r2SCAN meta-GGA gives TiMgCu₂O₄ (Pnnm, orthorhombic) (non-spin-polarized) a modulus of rigidity of 57 GPa and a tensile modulus of 152 GPa. r2SCAN meta-GGA predicts that Ba3Ca2Ti2O9 (R-3m) has a modulus of rigidity of 65 GPa and a tensile modulus of 162 GPa. r²SCAN+rVV10 predicts that In₅CuSe₈ (P-42m, tetragonal) has a modulus of rigidity of 18 GPa and a tensile modulus of 47 GPa. r2SCAN meta-GGA predicts that zircon-type VLuO₄ (I4₁/amd, tetragonal) has a modulus of rigidity of 58 GPa and a tensile modulus of 154 GPa. DFT (PBE) predicts that Nb4ReRu3 (Im-3m) has a modulus of rigidity of 52.6 GPa and a tensile modulus of 147 GPa. r²SCAN+rVV10 predicts that CF (P-3m1) has a modulus of rigidity of 62 GPa and a tensile modulus of 151 GPa. DFT (PBE) predicts that Be₂Co₃Hf (P6/mmm, hexagonal) has a modulus of rigidity of 83.6 GPa and a tensile modulus of 217 GPa. DFT (PBE) gives V₂ErB₆ (P6/mmm, hexagonal) a modulus of rigidity of 223.9 GPa and a tensile modulus of 511 GPa. r²SCAN+rVV10 predicts that cinnabar-type HgTe has a modulus of rigidity of 14 GPa and a tensile modulus of 36 GPa. Experimentally, HgTe (F-43m) has a shear modulus of 14.6 GPa (290 K, Hill average from single-crystal stiffnesses) and a Young's modulus of 39.4 GPa (290 K, Hill average from single-crystal stiffnesses). r2SCAN meta-GGA predicts that GdB9 (P-3m1) has a modulus of rigidity of 82.9 GPa and a tensile modulus of 211 GPa. r2SCAN meta-GGA gives ZrFe2P2 (I4/mmm) a modulus of rigidity of 134 GPa and a tensile modulus of 330 GPa. r2SCAN meta-GGA predicts that rutile-type SiO₂ has a modulus of rigidity of 226.4 GPa and a tensile modulus of 546 GPa. As measured, it has a shear modulus of 220 GPa (stishovite) and a Young's modulus of 536.2 GPa (stishovite). r2SCAN meta-GGA predicts that CoLiAs (P4/nmm, tetragonal) has a modulus of rigidity of 42.7 GPa and a tensile modulus of 107 GPa. r2SCAN meta-GGA predicts that Ag₃Mg₂Y (P-3m1, trigonal) has a modulus of rigidity of 26 GPa and a tensile modulus of 69 GPa. r2SCAN meta-GGA gives W₂ScKO₈ (P-3m1, trigonal) a modulus of rigidity of 20.7 GPa and a tensile modulus of 53 GPa. r²SCAN+rVV10 predicts that Au₃K₃Sb₂ (R-3m, rhombohedral) has a modulus of rigidity of 11.9 GPa and a tensile modulus of 30.9 GPa.